{"compound": "gaseous Al(Me-amd)", "system": "name: (N,N'-dimethylacetamidinato)aluminium", "method": "B2GP-PLYP-D3(BJ)//ωB97X-D3(BJ)", "remark": "not checked against measurements", "IE_v [eV]": 6.78, "adiabatic IP [eV]": 6.47}
{"compound": "uncovered (111) face of rhodium", "system": "surface Rh atom (bonded to 9 Rh, and to Al of the adsorbate; level with the adsorbate-free surface's top heavy atom) beside intact adsorbed AlMe2(OiPr), at a coverage of 1.01/nm²", "method": "r²SCAN on r²SCAN+rVV10 geometries", "remark": "partly dissociated, with a bond stretched by over 18%; at best metastable, as a reacted form is lower", "ground-state partial charge on Rh from Bader analysis [e]": -0.44, "Bader charge on core-ionised Rh, counting the hole's positive charge [e]": -0.48}
{"compound": "MgZn2-type ScRu2", "system": "(11-20)-oriented single crystal, current direction [0001], completely diffuse boundary scattering at the surfaces", "method": "r²SCAN + a Boltzmann size-effect model", "remark": "not checked against measurements; its bulk resistivity comes from a calculation that missed its lab check", "resistivity of a 5 nm wide square wire at 295 K [μΩ·cm]": 53.8, "resistivity of a 10 nm wide square wire at 295 K [μΩ·cm]": 49.3, "resistivity of a 20 nm wide square wire at 295 K [μΩ·cm]": 47.0}
{"compound": "ionizing collision of an electron with a free SbF3 molecule producing SbF2 + F⁺ + 2e", "method": "PBE0-D3(BJ)//ωB97X-D3(BJ)", "remark": "not checked against measurements", "0 K thermochemical limit for the reaction [eV]": 22.25}
{"compound": "amorphous HfO2 with 6.7 OH/nm²", "system": "imidazole adsorbed, slab cell with a surface area of 1.19 nm²", "method": "r²SCAN+rVV10", "remark": "not checked against measurements; one patch of a glass that a learned potential made", "ΔE_ads for the molecularly adsorbed state (negative = stable) [eV]": -1.52}
{"compound": "gaseous Sb(OEt)3⁻", "system": "doublet, anion of: triethoxoantimony", "method": "ωB97X-D3(BJ)", "shortest Sb–O bond length (central atom to ligand) [angstrom]": 2.011, "maximum Sb–O distance (central atom to ligand) [angstrom]": 2.143, "smallest oxygen–antimony–oxygen angle [degrees]": 85, "maximum O-Sb-O angle [degrees]": 165}
{"compound": "clean Si(001)-(2×1) with one Sb substituted at the closest like top-layer site that is not bonded to the reaction site", "system": "reaction SiH3CH3(g) → SiH2CH3* + H* (dissociative adsorption) at the two atoms of one dimer (bare Si and bare Si), lateral cell area of 2.36 nm²", "method": "transition-state theory on r²SCAN+rVV10", "remark": "this method missed its lab check on barriers", "log10 of the rate constant in s⁻¹ from the adsorbed state at 800 °C": 10.7, "log10 of the rate constant in s⁻¹ from the adsorbed state at 1000 °C": 10.9}
{"compound": "clean (110) facet of Mo", "system": "MoCl5 adsorbed on a full inhibitor layer of trimethoxy(phenyl)silane (bound by SiPh(OMe)3 → SiC9H13O3* + ½ H2; 1.3 per nm²), less one molecule per cell,, slab cell with a surface area of 1.54 nm²", "method": "r²SCAN+rVV10", "remark": "a better pose may have been missed; the adsorbed precursor is ionized, so this holds only at about one per cell", "minimum Mo(molecule)–O(inhibitor) distance [angstrom]": 2.58, "precursor Mo height above the top non-hydrogen atom of the undisturbed layer [angstrom]": 1.0, "Bader net charge of the adsorbate [e]": -0.62}
{"compound": "SiH2N(CH3)2* on Si-terminated HfSi(210) (cell axes b < c < a)", "method": "rev-vdW-DF2", "d_max(Si-H) within the adsorbate [angstrom]": 1.58}
{"compound": "gaseous In(OH2)⁺", "system": "singlet, cation of: aquaindium", "method": "ωB97X-D3(BJ)", "charge on the In atom from Hirshfeld population analysis (HPA) [e]": 0.79, "Hirshfeld charge on the aqua ligand [e]": 0.21}
{"compound": "(0001)-oriented β-Si3N4 with surface concentrations of 6.0 × 10¹⁴ NH2/cm² and 6.0 × 10¹⁴ NH/cm²", "system": "surface N atom (bonded to 2 H and Si, and to Al of the adsorbate; donating an H bond to N; level with the adsorbate-free surface's top heavy atom) beside intact adsorbed AlMe3, at a coverage of 0.67/nm²", "method": "r²SCAN ΔSCF on r²SCAN+rVV10 geometries", "remark": "its lab check passed, but had no case like this", "N 1s binding energy (referenced to the vacuum level of the adsorbate-free surface, calibrated to one measured line) [eV]": 402.70, "N 1s relative binding energy (substrate line set to zero) [eV]": 2.28, "initial-state component of the N 1s binding energy shift with respect to the substrate line [eV]": 1.52, "final-state term of ΔE_B(N 1s) relative to the substrate peak [eV]": 0.76}
{"compound": "isolated neutral N–Cs diatomic system", "system": "lowest electronic state found, head-on collision, vs. center-of-mass energy", "method": "scalar-relativistic MP2", "remark": "not checked against measurements", "r_min(E = 1000 eV) [angstrom]": 0.4606, "r_min(E = 3000 eV) [angstrom]": 0.2954}
{"compound": "In-Ga-Zn oxide (amorphous, 4:2:3 metal atomic ratio)", "system": "Ga atom (with a share of the trapped electrons; neighbours O at 1.86, 1.87 and 1.90 Å; nearest metal In at 2.66 Å; 3.66 Å from the defect) at an O vacancy holding one H (charge -1; as H on metal; the missing O was bonded to 2 In and 1 Ga; nearest metals Ga at 1.7 Å, In at 2.1 Å, Zn at 2.7 Å, In at 3.4 Å and Zn at 3.5 Å)", "method": "HSE06 on r²SCAN geometries", "remark": "such values missed their lab check; a learned potential made the glass; it may ionize in a larger cell; metals trap two of the electrons, and in HSE06 such forms are almost never as stable as charge +1; includes a lasting rearrangement of the glass", "⁷¹Ga NMR quadrupolar coupling parameter C_Q [MHz]": 20.2, "EFG asymmetry parameter η": 0.65}
{"compound": "bare Cu(111)", "system": "tricarbonyl(2,3-dimethylbutadiene)ruthenium adsorbed on a full inhibitor layer of butylphosphonic acid (bound by BuPO3H2 → PC4H10O3* + ½ H2; 5.4 per nm²), less one molecule per cell,, 1.48 nm² cell, gas at 10 Pa", "method": "transition-state theory on r²SCAN+rVV10", "remark": "not checked against measurements; the reference layer relaxed to a lower form; with estimated vibrations", "lg θ_eq for molecular adsorption at 250 °C, with no reactions considered": -10.6}
{"compound": "ionizing collision of an electron with a free GeF3I molecule producing GeF2I + F⁺ + 2e", "method": "CCSD(T)//ωB97X-D3(BJ)", "remark": "not checked against measurements", "0 K thermochemical limit for the reaction [eV]": 22.55}
{"compound": "amorphous SiO2 with a methylated surface, used as a model of SiOCH, having 2.8 Si-CH3 and 1.4 OH per square nanometer", "system": "reaction C-H* + RuO4 → C-(RuO4·H)* at a full inhibitor layer of (dimethylamino)trimethylsilane (bound by SiMe3(NMe2) + H* → SiC3H9* + C2H7N; 0.7 per nm²), in-plane cell area 1.45 nm², pressure of the gas 10 Pa", "method": "transition-state theory on optB88-vdW//r²SCAN+rVV10", "remark": "not checked against measurements; one patch of a glass that a learned potential made; the slab may have a lower form; with estimated vibrations", "Arrhenius parameter E_a for the rate constant from the adsorbed state at 250 °C [eV]": 1.28, "base-10 logarithm of the unimolecular rate constant from the adsorbed state in s⁻¹ at 250 °C": -0.5, "log10 of the rate constant of the reverse reaction in s⁻¹ at 250 °C": 0.7, "log10 of the site-normalized forward reaction rate in s⁻¹ at 250 °C, treating the reaction as irreversible": -6.0}
{"compound": "Si(100)-(2×1), with one Cl on each dimer atom", "system": "etch step (*Ge)SiCl3 + *Ge-Cl → *Ge-*Ge + SiCl4(g) (SiCl4 leaving, with a neighbour's Cl; once the site has reacted with 2 Cl2; Ge in place of three of the site's Si neighbours), 1.18 nm² cell", "method": "rev-vdW-DF2//r²SCAN+rVV10", "remark": "r2SCAN+rVV10 missed its lab check on barriers; includes the strain of a crowded layer", "activation energy E_a [eV]": 0.31}
{"compound": "the aqueous cleavage of the B-O bond of B(OH)F-OSi(OH)3 (a cluster model of borosilicate glass) by water (helped by H3PO4)", "system": "3 further explicit waters, etchant at 1 mol/L, associative path", "method": "ωB97M-V/SMD//B3LYP-D4", "remark": "this method missed its lab check", "product complex (PC) electronic energy relative to infinitely separated reactants [kJ mol⁻¹]": -53.8}
{"compound": "the gas-phase dissociative electron attachment e⁻ + tBuOH → OtBu⁻ + H", "system": "parent molecule: tert-butanol", "method": "B2GP-PLYP-D3(BJ)//ωB97X-D3(BJ)", "remark": "not checked against measurements", "0 K thermochemical limit for the reaction [eV]": 2.59}
{"compound": "Ir", "space_group": "Fm-3m", "system": "free-standing 0.77 nm thick (100) film, 4 atomic layers, with 6.7 F atoms/nm² adsorbed in an ordered layer on the top face", "method": "r²SCAN", "remark": "not checked against measurements", "adsorption energy per F atom relative to ½ F2 (negative = bound, no ZPE) [eV]": -2.89}
{"compound": "the gas-phase reaction SiCl → Si + Cl", "method": "a collision-limit estimate on PBE0-D3(BJ)", "remark": "not checked against measurements", "log10 of an upper bound on the high-pressure rate constant in s⁻¹ at 200 °C": -32.4, "log10 of an upper bound on the high-pressure rate constant in s⁻¹ at 300 °C": -24.1, "log10 of an upper bound on the high-pressure rate constant in s⁻¹ at 400 °C": -18.3}
{"compound": "Ba-substituted polar orthorhombic HfO2 with Ba on 3.12% of cation sites and 1.56% of the O sites vacant to compensate it", "system": "film orientation (111), biaxial strain -1%, one Hf31BaO63 SQS, switching path: uniform, via tetragonal", "method": "LDA", "remark": "not checked against measurements", "ferroelectric switching energy barrier [meV per formula unit]": 82.3, "energy difference between the reversed and initial states at fixed dopant positions [meV per formula unit]": 60.9, "spontaneous polarization P_s (half the switched charge along c) [μC/cm2]": 53.6}
{"compound": "isolated neutral Fe–Se diatomic system", "system": "lowest-lying state found, measured from the free-atom dissociation limit", "method": "scalar-relativistic PBE0", "remark": "not checked against measurements", "interatomic potential at 1.2 Å [eV]": 39.04, "interatomic potential at 1.3 Å [eV]": 23.82, "interatomic potential at 1.4 Å [eV]": 13.99, "interatomic potential at 1.5 Å [eV]": 7.284, "interatomic potential at 1.6 Å [eV]": 3.030, "interatomic potential at 1.8 Å [eV]": -1.289}
{"compound": "Y,F-codoped monoclinic HfO2 (P21/c) with Y on 6.25% of cation sites and F on 3.12% of anion sites", "system": "fully relaxed, single Hf30Y2O62F2 SQS", "method": "HSE06 on r²SCAN+rVV10 geometries", "remark": "not checked against measurements", "calculated band gap (counting any defect levels) [eV]": 5.78}
{"compound": "diamond-cubic germanium", "system": "S_{Ge}–O_{i} pair, at the measured lattice, charge 0, C1 symmetry, local vibrational mode: the 2nd highest of 4", "method": "PBEsol", "harmonic frequency calculated in the 64-atom host supercell with one k-point [cm-1]": 437}
{"compound": "clean (111) facet of Pt", "system": "reaction Hf(NMe2)4 → C8H23HfN4* + H* (by C-H scission; Hf(NMe2)4 = tetrakis(dimethylamido)hafnium) at a full inhibitor layer of trimethoxy(propyl)silane (bound by Si(nPr)(OMe)3 → SiC6H15O3* + ½ H2; 1.8 per nm²), in-plane cell area 1.67 nm², pressure of the gas 10 Pa", "method": "transition-state theory on r²SCAN+rVV10", "remark": "not checked against measurements; with estimated vibrations", "Arrhenius parameter E_a for the rate constant from the adsorbed state at 250 °C [eV]": 0.74, "log10 of the prefactor of the reaction from the adsorbed state in s⁻¹ at 250 °C": 13.1, "base-10 logarithm of the unimolecular rate constant from the adsorbed state in s⁻¹ at 250 °C": 6.0, "log10 of the rate constant of the reverse reaction in s⁻¹ at 250 °C": 2.9, "log10 of the fraction of impinging molecules that react at 250 °C": -7.1}
{"compound": "single interstitial Co atom in a-Si2N2O", "system": "charge -1, Fermi level at the gap centre, ⟨lowest-energy site⟩ averaged over the simulation cells", "method": "r²SCAN+rVV10 on r²SCAN geometries", "remark": "not checked against measurements; a learned potential made the glass; the guest binds to a flaw of the glass in some cells; the glass settled further in some cells", "dissolution energy relative to bulk Co [eV]": 2.37, "solution energy referenced to the isolated Co atom [eV]": -2.53}
{"compound": "the reaction CHC(CF3)O* + O* → CC(CF3)O* + OH* on Ru(0001)", "method": "RPBE//rev-vdW-DF2", "activation barrier from reactants adsorbed at infinite separation [eV]": 1.57}
{"compound": "gas-phase reaction Ba(iPr-amd)2 → Ba(iPr-amd) + iPr-amd", "system": "iPr-amd: N,N'-diisopropylacetamidinato", "method": "a collision-limit estimate on ωB97M(2)//PBE0-D3(BJ)", "remark": "not checked against measurements", "log10 of an upper bound on the high-pressure rate constant in s⁻¹ at 200 °C": -20.9, "log10 of an upper bound on the high-pressure rate constant in s⁻¹ at 300 °C": -13.4, "log10 of an upper bound on the high-pressure rate constant in s⁻¹ at 400 °C": -8.1}
{"compound": "La-substituted polar orthorhombic Hf0.5Zr0.5O2 with La on 6.25% of cation sites and 1.56% of the O sites vacant to compensate it", "system": "film orientation (111), biaxial strain -2%, one Hf15Zr15La2O63 SQS, switching path: uniform, via tetragonal", "method": "LDA", "remark": "the same calculation in r2SCAN+rVV10 missed its lab check; real films switch at far lower fields", "E_c,int from the path's maximum slope, forward direction [MV/cm]": 7.1, "intrinsic E_c from the steepest slope of the path (backward) [MV/cm]": 3.1}
{"compound": "bare NiSi(010) surface, indexed in Pnma with b as the shortest axis", "system": "etch step CCl4(g) → CCl2 (on 2 Ni) + 2 Cl (each on 1 Si), where the CCl2 is held only through its Cl, with no bond from its C to the surface (CCl4 breaking its C-Cl bond), A = 1.13 nm² per surface cell", "method": "RPBE//r²SCAN+rVV10", "remark": "not checked against measurements; the surface is metastable, as it has a lower form", "reaction barrier with respect to the adsorbed reactant [eV]": 0.11, "energy of the transition state relative to the isolated reactants [eV]": 0.38, "overall activation barrier (maximum energy increase from any state to a subsequent one) [eV]": 0.38}
{"compound": "the reaction Al(C2H5)3Br* + ScBr2* → Al(C2H5)2Br* + Sc(C2H5)Br2* on Al/Sc-terminated Al3Sc(111)", "method": "harmonic transition-state theory on rev-vdW-DF2", "remark": "this method missed its lab check on barriers; the saddle is only one stage's, and another may be higher; DFT didn't follow the whole path", "log10(k_f/s⁻¹) at 200 °C, per site at unit coverages": 8.7, "log10(k_f/s⁻¹) at 300 °C, per site at unit coverages": 9.2, "log10(k_f/s⁻¹) at 400 °C, per site at unit coverages": 9.6, "log₁₀(k_−1/s⁻¹), reverse step, per site with θ = 1 for each reacting adsorbate, T = 300 °C": 2.8}